Simulation summary

Q: What does PBEsol+DMFT give for substitutional Ti on the Mg site in pyrite-type MgO2 (1 out of 16)?
A: The largest local d moment surviving at long times in the paramagnet is 1.832 μ_B and the max. instantaneous d moment is 2.004 μ_B.

Q: What does AM05 give for intermetallic ScRhIn5 in P4/mmm?
A: The electronic density of states near the Fermi level (within about 0.4 eV) is 0.360 states/eV per atom.